Computed values

Au2Bi2O2SSe in P4mm, No. 99, on the lattice of Ag2Bi2O2SSe | HISS+SOC | calculated min. direct gap 1.203 eV
Al2CaSeTe3 in P1, No. 1 | HISS+SOC (remark: doubtful: the cells may differ in a second way, such as a distortion that only some of them made, so their differences needn't come from the stated change) | calculated min. direct gap 3.728 eV
HgZnSTe in I212121, +1.5% uniaxial strain along [001] | GGA-PBEsol | calculated min. direct gap 0.240 eV
cubic spinel Ga2O4Zn | HSE | calculated min. direct gap 4.590 eV
BaO3Zn2 in Immm, No. 71 | DD-r2SCANH | calculated min. direct gap 4.615 eV
2H-SeZn, -1.5% biaxial strain in the (10-10) plane | HSE | calculated min. direct gap 2.522 eV [experiment: unstrained SeZn (wurtzite, P63mc): band gap = 2.8 eV]
Cs4Li4SeTe3 in I4mm, No. 107 | DD-r2SCANH | calculated min. direct gap 3.973 eV
Cd4Hg2S4TeSe in P1, +4.5% biaxial strain in the (001) plane | PBEsol0 | calculated min. direct gap 1.399 eV